DFT results

wurtzite AlN [P63mc], uniaxially strained by -1% along [0001] | mBJ | effective mass of electrons: 0.34 m₀
Pt3NiSi4 [Pm], +3% biaxial strain in the (001) plane | RPBE | near-Fermi-level density of states (DOS, window half-width ≈ 0.2 eV): 0.255 states/eV per atom
Sn2CdMgO6 [R3] | GGA-PBEsol (remark: doubtful: it includes the strain energy of another functional's geometry) | ΔHf: -1.83 eV per atom
Pd4GeSi3 [Pm] | r2SCAN+rVV10 | near-Fermi-level density of states (DOS, window half-width ≈ 0.2 eV): 0.230 states/eV per atom
Rb2GeS3 [C2/m], +3% biaxial strain in the (001) plane | GGA-PBEsol | computed minimum direct band gap: 2.294 eV
Hg3AsSe4I, two-dimensional structure | DFT-LDA (remark: doubtful) | VBM depth below vacuum: 5.78 eV
Sr3ZrIrO7 [I4mm] | GGA-PBEsol | average volume per atom: 13.8 Å3/atom
MgCaGe [F-43m], -3% (111) biaxial strain | PBE+D3 | computed minimum direct band gap: 1.154 eV